Simulation summary

ordered Na₀.₂₅K₀.₇₅Br (Cmmm) by DFT-PBEsol → mean high-frequency relative permittivity 2.694, polarization-averaged long-wavelength refractive index 1.641
B6Sb5P (P31m) by DFT-r2SCAN (remark: doubtful) → mean high-frequency relative permittivity 10.55, polarization-averaged long-wavelength refractive index 3.248
ZrZnCu₂Se₄ (I-42m), applied [001]–[100] shear of +4.5% by DFT-r2SCAN (remark: doubtful) → mean high-frequency relative permittivity 9.002, polarization-averaged long-wavelength refractive index 3.000
GaInSb₂O₈ (P-1) by DFT-r2SCAN → mean high-frequency relative permittivity 4.138, polarization-averaged long-wavelength refractive index 2.034
Cd₃BeSe₂Te₂ (Fmm2) by SG4 (remark: doubtful) → mean high-frequency relative permittivity 8.224, polarization-averaged long-wavelength refractive index 2.868
Zn₅CdS₅Se (P3m1) by r2SCAN+D3(BJ) → mean high-frequency relative permittivity 5.611, polarization-averaged long-wavelength refractive index 2.369
PbFCl-type lanthanum fluoride selenide by DFT (LDA) (remark: doubtful) → mean high-frequency relative permittivity 6.725, polarization-averaged long-wavelength refractive index 2.593
Cd₂Be₂STe₃ (Pmm2) by BLYP+D4 (remark: doubtful) → mean high-frequency relative permittivity 7.729, polarization-averaged long-wavelength refractive index 2.780
thortveitite (scandium disilicate) by DFT-r2SCAN → mean high-frequency relative permittivity 3.335, polarization-averaged long-wavelength refractive index 1.826 [observed: refractive index 1.803 (at 589 nm, greatest principal value)]
CdMg4S2Te3 (Cm) by DFT-PBEsol → mean high-frequency relative permittivity 5.660, polarization-averaged long-wavelength refractive index 2.379
CdCaBaSe₃ (Cmcm), constrained to the BaCaCdS₃ lattice by r2SCAN+D3(BJ) → mean high-frequency relative permittivity 5.885, polarization-averaged long-wavelength refractive index 2.426
indium(I) chloride (InCl) (Cmcm), -0.75% equibiaxial strain in (001) by DFT-PBEsol (remark: doubtful) → mean high-frequency relative permittivity 7.425, polarization-averaged long-wavelength refractive index 2.725
NaAg3HfS4 (P-43m) by r2SCAN+D3(BJ) → mean high-frequency relative permittivity 4.731, polarization-averaged long-wavelength refractive index 2.175, birefringence n∥ − n⊥ relative to the optic axis 0.000
Cs2KLa3Te6 (C2/m) by r2SCAN+D3(BJ)-ATM → mean high-frequency relative permittivity 5.447, polarization-averaged long-wavelength refractive index 2.334
AlScCuAgS₄ (I-4) by r2SCAN+D3(BJ) → mean high-frequency relative permittivity 6.416, polarization-averaged long-wavelength refractive index 2.533
ThCaCs₂Se₄ (P2/m) by DFT-PBEsol → mean high-frequency relative permittivity 5.268, polarization-averaged long-wavelength refractive index 2.295
ZrTi₂Sr₃O₉ (P-3m1) by DFT-PBEsol → mean high-frequency relative permittivity 5.658, polarization-averaged long-wavelength refractive index 2.379, birefringence n∥ − n⊥ relative to the optic axis -0.004, lowest zone-centre optic mode frequency (negative when imaginary) -35.09 1/cm
wurtzite magnesium telluride by HLE16 → mean high-frequency relative permittivity 4.310, polarization-averaged long-wavelength refractive index 2.076, birefringence n∥ − n⊥ relative to the optic axis 0.016
NbTaZn₄N₆ (Cm) by GAM → mean high-frequency relative permittivity 6.698, polarization-averaged long-wavelength refractive index 2.588
SnCdNa₂SeS₃ (P1) by r2SCAN+D3(BJ) → mean high-frequency relative permittivity 4.324, polarization-averaged long-wavelength refractive index 2.079
MgSiS₃ (R-3) by DFT-PBEsol → mean high-frequency relative permittivity 7.432, polarization-averaged long-wavelength refractive index 2.726
La₂SeO₅ (Aem2), at 2 GPa by r2SCAN+D3(BJ)-ATM → mean high-frequency relative permittivity 3.785, polarization-averaged long-wavelength refractive index 1.946
VKCl₆ (R-3) by DFT-PBEsol (remark: doubtful) → mean high-frequency relative permittivity 6.135, polarization-averaged long-wavelength refractive index 2.477
AgAlGeSeS3 (P1) by DFT-r2SCAN → mean high-frequency relative permittivity 5.947, polarization-averaged long-wavelength refractive index 2.439
lithium zinc arsenide (LiZnAs) (P6₃/mmc) by DFT-PBEsol (remark: doubtful) → mean high-frequency relative permittivity 16.07, polarization-averaged long-wavelength refractive index 4.009
Na₂Ca₂SbBi (P4mm) by AK13 → mean high-frequency relative permittivity 5.502, polarization-averaged long-wavelength refractive index 2.346
In₂SiGeO₇ (P2₁) by DFT-PBEsol → mean high-frequency relative permittivity 3.769, polarization-averaged long-wavelength refractive index 1.941
AgCs₃O (P6₃/mmc) by EV93 → mean high-frequency relative permittivity 4.748, polarization-averaged long-wavelength refractive index 2.179
Sr₃Ra₃S₂O₄ (P-1) by r2SCAN+D3(BJ) → mean high-frequency relative permittivity 4.108, polarization-averaged long-wavelength refractive index 2.027
Ta₂La₄Na₂S₁₁O (P1) by DFT-r2SCAN → mean high-frequency relative permittivity 6.881, polarization-averaged long-wavelength refractive index 2.623
TaLi₂NaSSe₃ (Cm) by DFT-r2SCAN → mean high-frequency relative permittivity 2.853, polarization-averaged long-wavelength refractive index 1.689
ordered MgSe₀.₂₅Te₀.₇₅ (R3m), constrained to the Mg₄STe₃ lattice by N12 → mean high-frequency relative permittivity 5.380, polarization-averaged long-wavelength refractive index 2.319, birefringence n∥ − n⊥ relative to the optic axis -0.002